Computed values

With PBEsol ΔSCF on r2SCAN+rVV10 geometries, we obtain for a Cl atom (in ClH2Si; bonded to Si) of the adsorbed product of the step SiH2Cl2 → SiH2Cl* + Cl* on adsorbate-free Cu(110) (coverage = 0.93/nm2) (remark: its lab check passed, but had no case like this; the product may have lower forms) a Cl 2p3/2 core-level binding energy (CLBE, Fermi-level reference, aligned to one measured peak) of 198.95 eV. Calculations on a Cl atom (in Cl2In; bonded to In, and to Ta of the surface; one of 2 alike) of reacted InCl3 (split into Cl2In (on Ta) and Cl (on Ta)) on clean cubic TaN(100) in a distorted geometry (coverage = 0.65/nm2) with r2SCAN ΔSCF on r2SCAN+rVV10 geometries (remark: its lab check passed, but had no case like this; the thin slab distorts; the surface is metastable, as it has a lower form; the slab is probably too thin, so it may be 0.4 eV off; other products may be lower) yield a Cl 2p3/2 core-level binding energy (CLBE, Fermi-level reference, aligned to one measured peak) of 198.73 eV. Calculations on a Cl atom (bonded to Si) of intact adsorbed SiHCl3 on hydroxylated monoclinic ZrO2 (-111) facet with 4.5 μ-OH groups per nm² (coverage = 0.75/nm2) with HSE06 ΔSCF on r2SCAN+rVV10 geometries (remark: its lab check passed, but had no case like this; at best metastable, as a reacted form is lower; a bond of the surface opens) yield a binding energy Eb of the chlorine 2p3/2 level with respect to the vacuum level of the surface without adsorbates (calibrated to one measured line) of 203.14 eV. With HSE06 ΔSCF on r2SCAN+rVV10 geometries, we obtain for a Cl atom (bonded to Al of the surface) of reacted SiHCl3 (split into Cl2HSi (on Al and N) and Cl (on Al)) on bare AlN(10-10) (coverage 1.08 per nm²) (remark: its lab check passed, but had no case like this; other products may be lower) a binding energy Eb of the chlorine 2p3/2 level with respect to the vacuum level of the surface without adsorbates (calibrated to one measured line) of 203.80 eV. Calculations on a Cl atom (in AlCl; bonded to Al) of reacted AlCl3 (split into AlCl (on N) and 2 × Cl (on Si)) on pristine β-Si3N4(10-10) (coverage = 0.76/nm2) with r2SCAN ΔSCF on r2SCAN+rVV10 geometries (remark: its lab check passed, but had no case like this; other products may be lower) yield a binding energy Eb of the chlorine 2p3/2 level with respect to the vacuum level of the surface without adsorbates (calibrated to one measured line) of 205.10 eV. With HSE06 ΔSCF on r2SCAN+rVV10 geometries, we obtain for a Cl atom (bonded to Ti, and to Ti of the surface; accepting an H bond from O; one of 2 alike) of intact adsorbed TiCl4 on hydroxylated (001) face of anatase-phase TiO2 bearing 4.7 terminal OH groups per square nanometer (coverage = 0.78/nm2) (remark: its lab check passed, but had no case like this; the real surface's full reconstruction is left out; a bond of the surface opens) a binding energy Eb of the chlorine 2p3/2 level with respect to the vacuum level of the surface without adsorbates (calibrated to one measured line) of 204.76 eV. With RPBE ΔSCF on r2SCAN+rVV10 geometries, we obtain for a Cl atom (bonded to W, and to 2 Ru of the surface) of intact adsorbed WOCl4 on Ru(0001) with one hcp-bound O atom per four top-layer Ru atoms (2×2 periodicity) (coverage = 0.99/nm2) (remark: its lab check passed, but had no case like this; at best metastable, as a reacted form is lower) a Cl 2p3/2 core-level binding energy (CLBE, Fermi-level reference, aligned to one measured peak) of 198.99 eV. Calculations on a Cl atom (bonded to 3 Co of the surface) of the adsorbed product of the step SiCl4 → SiCl3* + Cl* on adsorbate-free Co(0001) (coverage = 1.19/nm2) with r2SCAN ΔSCF on r2SCAN+rVV10 geometries (remark: its lab check passed, but had no case like this; the product may have lower forms) yield a Cl 2p3/2 core-level binding energy (CLBE, Fermi-level reference, aligned to one measured peak) of 198.60 eV. With HSE06 ΔSCF on r2SCAN+rVV10 geometries, we obtain for a Cl atom (in Cl5W; bonded to W; Cl-W 2.34 Å) of reacted WCl6 (split into Cl5W (on Hf and O) and Cl (on Hf)) on clean m-HfO2(-111) (coverage = 0.76/nm2) (remark: its lab check passed, but had no case like this; other products may be lower; less sure, as electrons probably drifted into a level that the hole pulls down) a binding energy Eb of the chlorine 2p3/2 level with respect to the vacuum level of the surface without adsorbates (calibrated to one measured line) of 203.83 eV. With PBEsol ΔSCF on r2SCAN+rVV10 geometries, we obtain for a Cl atom (in Cl3Ti; bonded to Ti, and to Ti of the surface; one of 3 alike) of the adsorbed product of the step TiCl4 → TiCl3* + Cl* on clean (100) surface of TiN (coverage = 0.86/nm2) (remark: its lab check passed, but had no case like this; not fully relaxed in its magnetic state; the product may have lower forms) a Cl 2p3/2 core-level binding energy (CLBE, Fermi-level reference, aligned to one measured peak) of 199.33 eV. Calculations on a Cl atom (bonded to Zn of the surface; accepting 2 H bonds from O) of reacted SiMe3Cl (split into C3H10OSi (with OH from the slab, with no bond to the surface) and Cl (on Zn)) on hydroxylated ZnO(10-10) surface of wurtzite with 3.0 terminal OH, 3.0 bridging OH and 3.0 H2O molecules per nm² (coverage = 0.75/nm2) with r2SCAN ΔSCF on r2SCAN+rVV10 geometries (remark: its lab check passed, but had no case like this; other products may be lower) yield a binding energy Eb of the chlorine 2p3/2 level with respect to the vacuum level of the surface without adsorbates (calibrated to one measured line) of 203.41 eV. With HSE06 ΔSCF on r2SCAN+rVV10 geometries, we obtain for a Cl atom (in Cl4Ta; bonded to Ta; one of 4 alike) of the adsorbed product of the step O-H* + TaCl5 → O-TaCl4* + HCl on hydroxylated hexagonal La2O3(0001), with 10.0 OH per nm² (coverage 0.83 per nm²) (remark: its lab check passed, but had no case like this; one of several forms of this termination; the surface is metastable, as it has a lower form; the product may have lower forms; a little less sure, as it converged slowly) a binding energy Eb of the chlorine 2p3/2 level with respect to the vacuum level of the surface without adsorbates (calibrated to one measured line) of 203.77 eV.